When an F atom (in F4S, which has no bond to the surface; bonded to S; accepting an H bond from O; one of 2 alike) of reacted SF6 (split into F4S (with no bond to the surface) and 2 × F (on Si)) on Si0.5Ge0.5(100), with OH on each dimer's Si and H on its Ge, on alternate sides of the row (coverage 0.82 per nm²) is calculated with r2SCAN on r2SCAN+rVV10 geometries (remark: one random arrangement of the alloy; other products may be lower), the F Bader charge (ground state) is -0.67 e and the spread of the F 1s initial-state shifts across like atoms (highest minus lowest) is 0.69 eV. When an F atom (bonded to C, and to Hf of the surface) of intact adsorbed CHF3 on bare monoclinic HfO2(-111) (coverage 0.76 per nm²) is calculated with r2SCAN on r2SCAN+rVV10 geometries, the F Bader charge (ground state) is -0.68 e, the Bader atomic charge q(F) in the core-hole final state, hole charge counted is 0.04 e and the gain in QTAIM electron population of the adsorbate due to the core hole (exaggerates the charge transfer) is 0.10.